Calculated properties

MS-PBEl predicts that the (110) tetragonal RuIr surface [I4_1/amd] (t_film = 5.4 Å) has an electronic density of states near the Fermi level (within about 0.2 eV) of 1.160 states/eV per atom.
DFT-PBEsol predicts that the (100) monoclinic Sr3Cu2Ga7 surface [C2/m] (t_film = 13.7 Å) (remark: doubtful) has an electronic density of states near the Fermi level (within about 0.2 eV) of 0.408 states/eV per atom.
DFT-r2SCAN gives the (100) tetragonal LaIr2B2C surface [I4/mmm] (t_film = 9.6 Å) an electronic density of states near the Fermi level (within about 0.2 eV) of 0.383 states/eV per atom.
DFT-HSE06 gives the (10-10) surface of Ca3NiAl3Si2 [P-62m] (11.8 Å film) an electronic density of states near the Fermi level (within about 0.2 eV) of 0.485 states/eV per atom.
HISS predicts that tetragonal MoPt3Cu2 [P4/mmm] has an electronic density of states near the Fermi level (within about 0.2 eV) of 0.411 states/eV per atom.
DFT-HSE06 gives the (101) surface of Ba5Zn4Ga [P4/mmm] (11.7 Å film) (remark: doubtful) an electronic density of states near the Fermi level (within about 0.2 eV) of 0.732 states/eV per atom.
DFT-r2SCAN gives the (110) tetragonal Ti2WCu surface [P4/mmm] (t_film = 6.7 Å) an electronic density of states near the Fermi level (within about 0.2 eV) of 0.996 states/eV per atom.
DFT-PBEsol gives the (001) orthorhombic In2Se surface [Cmcm] (t_film = 15.0 Å) an electronic density of states near the Fermi level (within about 0.2 eV) of 0.222 states/eV per atom.
DFT-PBEsol gives ScHfCu [P4/nmm] an electronic density of states near the Fermi level (within about 0.2 eV) of 1.247 states/eV per atom.
HSE12 predicts that a (101)-oriented film of LaPdBi2 (slab thickness of about 8 Å, indexed in the ordered cell, Bi atoms nearest the surface replaced with Pb) has an electronic density of states near the Fermi level (within about 0.2 eV) of 0.205 states/eV per atom.
r²SCAN+SOC gives the (110) tetragonal Pd3CuIn2 surface [P4/mmm] (t_film = 9.2 Å) an electronic density of states near the Fermi level (within about 0.2 eV) of 0.427 states/eV per atom.
PBEsol+SOC gives the (110) tetragonal Co2Pt surface [I4/mmm] (t_film = 3.7 Å) an electronic density of states near the Fermi level (within about 0.2 eV) of 1.372 states/eV per atom, a largest local magnetic moment (spin contribution) of 1.904 Bohr magnetons and a largest magnitude of the atomic orbital moment μL of 0.118 Bohr magnetons.